Computed values

- Nb₂O₂F₃ (C2/c, No. 15): r2SCAN bulk modulus B 106 GPa
- Pt₂Mg₃Ba (C2/m, No. 12): r2SCAN bulk modulus B 59 GPa
- Ga₃Co₆Fe (R3m, No. 160): r2SCAN bulk modulus B 197 GPa
- Ta3Ni2 (I4/mmm): r2SCAN bulk modulus B 217 GPa
- VMnCuO₄ (Cmcm, No. 63): r2SCAN+U+rVV10 bulk modulus B 127 GPa
- Ge5Se6 (C2/m): r2SCAN bulk modulus B 38 GPa
- GaFe₂YC (Cmcm, No. 63): PBEsol bulk modulus B 148 GPa
- Nb₂Te (P4/nmm, No. 129): r2SCAN+rVV10 bulk modulus B 73 GPa
- Zr₃Mg₅ (P4/mmm, No. 123): r2SCAN bulk modulus B 56 GPa
- ScSnTe3 (P21/m): r2SCAN+rVV10 bulk modulus B 30 GPa
- Nd₃SbTe₂ (Immm, No. 71): r2SCAN+rVV10 bulk modulus B 63 GPa
- CeZr3O8 (I-42m): r2SCAN bulk modulus B 166 GPa
- potassium hexacyanoplatinate(IV) (P-31m, No. 162): r2SCAN+rVV10 bulk modulus B 16 GPa
- SnZnAg₂Te₃S (Cm, No. 8): r2SCAN+rVV10 bulk modulus B 50 GPa
- BeY₂C₂ (I4/mmm, No. 139): r2SCAN+rVV10 bulk modulus B 112 GPa
- Ba5OS4 (I4): r2SCAN+rVV10 bulk modulus B 45 GPa